- InAl2As2Sb [I-4m2], (1 0 0) slab, 4.2 Å film: DFT (r2SCAN) surface energy 0.55 J/m²
- Mg6Sb2N [Fm-3m]: DFT (PBEsol) density of states within about 0.4 eV of the Fermi level 0.416 states/eV per atom
- WSTe [P1], As incorporated on the Te sublattice (site 1 of 4), 1 in 8: hybrid DFT (HSE06) (remark: doubtful: it includes the strain energy of another functional's geometry) substitution energy 0.62 eV
- HfSeTe [P2_1/m], 2D slab, 1 layer: HSE06+D3(BJ) calculated smallest direct gap 0.706 eV
- ZrMnGe2 [P4/nmm], (1 0 0) slab, 11.2 Å film: HISS density of states within about 0.2 eV of the Fermi level 0.307 states/eV per atom, largest spin moment on one atom 4.256 μB
- Rb3RhF6 [P-1], neutral Rb self-interstitial, 30-atom cell: DFT (r2SCAN) net spin moment of the cell 1 μB, largest spin moment on one atom 0.751 μB
- Ca4Al6O13 (tetracalcium trialuminate) [I-43m], As incorporated on the Al sublattice, 8.33% As: hybrid DFT (HSE06) lattice constant a 8.752 Å, mean distance from the doped site to its 4 nearest neighbours 2.035 Å, change in volume per atom -1.792 %
- Zr2Pd2Ag2InAl [P-4m2]: DFT (r2SCAN) lattice constant a 4.616 Å, lattice constant c 6.698 Å
- Mg2ScNbO6 [R3], S incorporated on the O sublattice (site 1 of 2), 1 in 24: SevenNet-l3i5 (machine-learned potential) substitution energy 4.12 eV
- Mn2FeGe [F-43m]: DFT (r2SCAN) (remark: doubtful) formation energy 0.04 eV per atom
- Pb2SnSSe2 [Imm2], (1 0 0) slab, 8.5 Å film: hybrid DFT (HSE06) electron affinity 3.34 eV
- Y2TaNbN4O2 [C2]: hybrid DFT (HSE06) (remark: doubtful: it includes the strain energy of another functional's geometry) energy of mixing from YTaN2O and YNbN2O in the Ima2 structure -0.222 meV/atom
- BaCuSbSe3 [P2_1/m]: DFT (PBEsol) volume 26.4 Å³ per atom
- Cu2CoBr4 [I-42m], (1 0 1) slab, 4.9 Å film: hybrid DFT (HSE06) largest spin moment on one atom 2.645 μB
- Co2Pt2Cu [Imm2]: SevenNet-0 (machine-learned potential) (remark: without LO-TO splitting) highest zone-center phonon 238 cm⁻¹
- WSnS4 [Cm], Ta incorporated on the W sublattice, 1 in 6: rVV10 density of states within about 0.4 eV of the Fermi level 0.413 states/eV per atom
- Mg12PdIn3 [P4/mmm]: DFT (PBEsol) density of states within about 0.4 eV of the Fermi level 0.414 states/eV per atom
- K2CdSnS4 [I-42m]: optB88-vdW hole mass (harmonic mean over directions) 1.169 m_e
- ZrAgCu [P-6m2], Sc incorporated on the Zr sublattice, 1 in 12: DFT (r2SCAN) substitution energy -0.04 eV
- CoPdNi2 [P3m1], (11-20) surface, 5.1 Å film: hybrid DFT (HSE06) (remark: doubtful: the run may have ended in a false, metastable or unconverged electronic or spin state) work function 4.31 eV
- Ti3MoRu2 [P4/mmm], Au incorporated on the Ru sublattice, 1 in 8: hybrid DFT (HSE06) density of states within about 0.4 eV of the Fermi level 0.510 states/eV per atom
- Fe2Co5Ni3 [P3m1], Mn incorporated on the Fe sublattice (next to 3 Co, 6 Fe and 3 Ni), 25% Mn: DFT (r2SCAN) density of states within about 0.4 eV of the Fermi level 0.908 states/eV per atom, spin polarisation near the Fermi level -63.80 %, net spin moment of the cell 32.62 μB, largest spin moment on one atom 3.063 μB
- V6WGe [Pm-3], neutral W on the vanadium site, 32-atom cell, from the pure elements: DFT (PBEsol) formation energy 0.30 eV
- Ba2YbBiO6 [R-3], neutral O vacancy, 30-atom cell: DFT (r2SCAN) (remark: doubtful) density of states within about 0.4 eV of the Fermi level 1.276 states/eV per atom